| Crystal | Space group | Functional | Rigidity modulus [GPa] | Young's modulus [GPa] |
|---|---|---|---|---|
| InCa3O | #221 | r2SCAN meta-GGA | 30 | 76 |
| Ti3Se4 | #176 | DFT (PBEsol) | 48 | 116 |
| Ti4BN3 | #12 | r2SCAN meta-GGA | 190 | 461 |
| Sc3SiTe2 | C2/m | r2SCAN+rVV10 | 46 | 114 |
| dicobalt phosphide (Co2P) | #174 | r2SCAN meta-GGA | 101 | 263 |
| β-LiAsSe2 | - | r2SCAN+rVV10 | 18 | 43 |
| Ti4AlC3 | P63/mmc | r2SCAN meta-GGA | 149 | 352 |
| Ge5Te6 | #5 | r2SCAN meta-GGA | 15 | 36 |